compound & symmetry & theory & electrons per atom (filled shells, Ba 5p) & band centre from the Fermi level (filled shells, Ba 5p) [eV] & electrons per atom (filled shells, Ir 5d) & band centre from the Fermi level (filled shells, Ir 5d) [eV] & electrons per atom (filled shells, In 5s) & band centre from the Fermi level (filled shells, In 5s) [eV] \\
\hline
Ba3Ir3In & Cmcm & r²SCAN & 6.0 & -13.74 & 8.3 & -2.32 & 1.5 & -5.93 \\